Simulation summary

rev-vdW-DF2//r2SCAN+rVV10 run on otherwise chlorine-covered, 2×1-reconstructed (001) surface of silicon, reaction SiHCl3(g) → SiCl3* + H* (dissociative adsorption) at the two atoms of one dimer (bare Si and bare Si), in-plane supercell area of 2.36 nm² (remark: not checked against measurements) finished: E_ads before reaction (negative = bound) = -0.65 eV, final-state energy referenced to the separated reactants = -2.06 eV
rev-vdW-DF2//r2SCAN+rVV10 run on α-cristobalite SiO2(101) surface with a single-silanol density of 4.9 nm⁻², reaction O-Ru(C5H5)* + H2O → O-Ru(OH)* + CpH (co-reactant's ligand exchange; following O-H* + RuCp2 → O-Ru(C5H5)* + CpH; the grafted Ru is bonded to one O and one OH of the surface), A = 1.63 nm² per surface cell (remark: not checked against measurements) finished: reactant adsorption energy (negative if bound) = -0.91 eV, E(separated products) − E(separated reactants) = 2.58 eV, product-complex energy relative to the separated reactants (products adsorbed, not yet desorbed) = -0.06 eV, desorption energy E_des (gaseous product) = 2.65 eV